[r2SCAN] Ag3Ga (Pm-3m): formation energy = 0.03 eV/atom
[HSE06] Mg3Cu2ZnSi2 (P3m1, #156): formation energy = 0.00 eV/atom
[vdW-DF-C09] NaScSeTe (R3m, #160): formation energy = -1.48 eV/atom
[mBEEF] Ti3Ru2CoAl3 (P-62m, #189): formation energy = -0.63 eV/atom
[MACE-MPA-0 (machine-learned potential)] Cs3TeO4Cl (P-43m, #215): formation energy = -1.66 eV/atom
[optB88-vdW] Au2Te2Se (C2/m, #12): formation energy = -0.01 eV/atom
[r2SCAN] Al4PSb3 (Amm2): formation energy = -0.33 eV/atom
[LDA] AsTeCl (P6_3mc, #186): formation energy = -0.43 eV/atom
[BEEF-vdW] Cs2AuI (P4/mmm): formation energy = -1.12 eV/atom
[HSE06+D3(BJ)] Y3C2 (R-3m, #166): formation energy = -0.42 eV/atom
[HSE06] Rh5Pt (Cmmm, #65): formation energy = -0.02 eV/atom
[HSE06] ordered W0.5Mo0.5Si (P2_1/m, #11): formation energy = -0.25 eV/atom
[r2SCAN-L] Ti3Ir (Fm-3m, #225) (remark: doubtful: the cells may be in different spin or electronic states, so their differences needn't come from the stated change): formation energy = -0.51 eV/atom
[PET-OMAD-S (machine-learned potential)] AgTl3P2Se2 (P-4m2, #115): formation energy = 0.03 eV/atom
[PBEsol] Mg4HfGe3O12 (P-1, #2): formation energy = -2.38 eV/atom
[PBEsol] tetrarooseveltite (BiAsO4): formation energy = -1.37 eV/atom; vs experiment: BiAsO4 (phase not stated): formation enthalpy = -795.21 kJ/mol (298.15 K)
[BEEF-vdW] Hf3STe3Se2 (P1, #1): formation energy = -1.11 eV/atom
[LDA] Ba3SiO5 (I4/mcm, #140) (remark: doubtful: it includes the strain energy of another functional's geometry): formation energy = -3.33 eV/atom
[PET-MAD-S 1.6 (machine-learned potential)] Rb2PdF2Cl2 (Pmm2, #25): formation energy = -2.01 eV/atom
[r2SCAN] In2BiSbSe4Te2 (Cm) (remark: doubtful: it includes the strain energy of another functional's geometry): formation energy = -0.45 eV/atom
[vdW-DF3-opt1] BaMgAs2 (P-6m2): formation energy = -0.75 eV/atom
[AM05] Ti2AgB2 (Cmmm, #65) (remark: doubtful: it includes the strain energy of another functional's geometry): formation energy = -0.63 eV/atom
[r2SCAN] SnGe4Pb7 (P3m1, #156): formation energy = 0.25 eV/atom
[AM05] K2SnH6 (Fm-3m) (remark: doubtful: it includes the strain energy of another functional's geometry): formation energy = -0.05 eV/atom
[PBEsol] AlVO4 (F-43m, #216): formation energy = -2.68 eV/atom
[PBEsol] Zr3C2P (P63/mmc): formation energy = -1.11 eV/atom
[SCAN] ordered MoSi0.5Ge1.5 (Cm, #8) (remark: doubtful: it includes the strain energy of another functional's geometry): formation energy = -0.25 eV/atom
[optPBE-vdW] Ta3Nb3Cd3Ag (Amm2, #38): formation energy = 0.14 eV/atom
[TM] Rb2ZrF4Cl2 (C2/m, #12): formation energy = -3.02 eV/atom
[r2SCAN+D3(BJ)] In2Al4P3As3 (P3m1, #156): formation energy = -0.53 eV/atom
[AM05] MgGeN2 (R3m, #160): formation energy = -0.49 eV/atom
[r2SCAN] Hf3MoN4 (Pmm2, #25): formation energy = -1.46 eV/atom